With HISS, we obtain for an In vacancy near the interface of Al2O3 on In-terminated InP(001) (6.5 Å into the InP from interface 1, the upper cation-terminated (001) face of InP against Al2O3, at a site bonded to 4 P) (remark: one site in one model; a metastable level in HSE06; the same calculation in HSE06 missed its lab check) a -2/-3 CTL relative to the InP VBM of 1.33 eV.